{"compound": "C₁₅H₈BrNS₂", "space_group": "P1̄", "method": "r²SCAN+rVV10", "E_f [eV atom⁻¹]": 0.07}
{"compound": "K2ZrSnSe4", "space_group": "P2/m", "method": "r²SCAN+rVV10", "E_f [eV atom⁻¹]": -1.31}
{"compound": "KCdAsBr₆", "space_group": "P312", "method": "r²SCAN+rVV10", "E_f [eV atom⁻¹]": -0.97}
{"compound": "NaCaGdF₆", "space_group": "P3", "method": "r²SCAN", "E_f [eV atom⁻¹]": -4.06}
{"compound": "Sr₃Ti₂RuO₉", "space_group": "P3̄m1", "method": "r²SCAN", "E_f [eV atom⁻¹]": -3.00}
{"compound": "Y₃Mg₃Zn₈", "space_group": "Immm", "method": "r²SCAN", "E_f [eV atom⁻¹]": -0.33}
{"compound": "Ba₃In₂Ge₄", "space_group": "C2/m", "method": "r²SCAN", "E_f [eV atom⁻¹]": -0.59}
{"compound": "Cs₂Cu₂NpTe₄", "space_group": "C2/m", "method": "r²SCAN+rVV10", "E_f [eV atom⁻¹]": -0.94}